Crystal  Symmetry  Case  Theory  Shortest Fe–As separation, defect charge 0 [Å]  off-center displacement of Fe (charge state 0) [Å]  Shortest Fe–As separation, defect charge -1 [Å]  off-center displacement of Fe (charge state -1) [Å]
ordered In0.75Al0.25As  P-43m, No. 215  Fe-on-In substitution, chemically ordered alloy  HSE06  2.46  0.01  2.48  0.01